Simulation summary

Compound & Symmetry & Case & Theory & Substitutional energy [eV] \\
\hline
delta-Al3Ni2 & P-3m1 & Zr substituting for Al (6-fold site), 1 in 18 & r²SCAN & 1.40 \\
Sc2Pt3CuSi4 & P-4m2, #115 & Co atom occupying a Pt lattice site (12-fold site), 1 out of 12 & HSE & 1.94 \\